First-principles data

Crystal	Symmetry	Case	Functional	Remark	Result
orthorhombic MgPb2SSe2	Imm2, #44	-	HSE06 hybrid DFT	-	a 4.092 Å; b 5.952 Å; c-axis lattice parameter 12.57 Å; mass density 6.819 g/cm3; average distance from each atom to its closest neighbor 2.830 Å; shortest nearest-neighbor distance 2.647 Å
LiH2N	C2/c	sheet, 1 layer	rVV10	doubtful: two programs disagree under rVV10	electron effective mass m* 0.69 m₀
(110)-oriented tetragonal NbN surface	I4_1md, #109	film thickness 5.1 Å	MACE-MPA-0+D3(BJ) (machine-learned potential)	-	surface energy σ 3.42 J/m²
(100)-oriented orthorhombic AuAl surface	Pnma, #62	film thickness 15.5 Å	v2-sregTM	-	work function 4.40 eV
AgSb3Te4	I4/mmm	-	HSE06 hybrid DFT	-	volume 29.5 Å3/atom
orthorhombic La3ScO6	Amm2, #38	substitutional N impurity at the O site (next to 2 Sc), 1 in every 18 substituted	r2SCAN meta-GGA	-	total spin moment m_s of the cell 1 μB; max. atomic spin moment m_s 0.694 μB
KSnF3	R-3	(10-11) surface, 5.3 Å film	HSE06 hybrid DFT	-	conduction band minimum below the vacuum level 1.09 eV
VMoN2	P-6m2	(11-20) surface, 4.2 Å film	HSE06 hybrid DFT	-	theoretical VBM–CBM gap 0.00 eV
tetragonal SrNi2Sb2	P4/nmm, #129	-	r²SCAN+rVV10	-	density of states N(E) averaged over approximately E_F ± 0.4 eV 0.570 states/eV per atom
Ba4Cd2As3P	Cm	-	r2SCAN meta-GGA	-	theoretical VBM–CBM gap 1.04 eV
tetragonal In3Ga2N5	I-4m2, #119	-	HSE06 hybrid DFT	-	theoretical largest energy gap near the Fermi level 1.144 eV; theoretical ε(lowest unoccupied) − ε(highest occupied) 1.144 eV
orthorhombic Sb4SeTe5	Imm2, #44	neutral Te on the Sb site (site 4 of 4), 30-atom cell, μ_i = μ_i(pure element)	GGA-PBEsol	-	formation enthalpy -0.25 eV